Calculated properties

HSE06 hybrid DFT run on BN in F-43m, cubic, vacancy–hydrogen defect pair (V_B–H_i), charge -1, spin 1/2, about Cs symmetry, nucleus: B with 4 N at 1.53 to 1.58 Å, 1.53 Å from the atom with the most spin, mean of 2 alike finished: boron-11 quadrupole coupling constant (QCC) = 0.39 MHz, EFG asymmetry (V_xx − V_yy)/V_zz = 0.72, Voronoi spin population of the atom = -0.005 electrons, PAW-sphere s spin population of the atom = -0.004 electrons, p-orbital spin population in the atom's PAW sphere = -0.012 electrons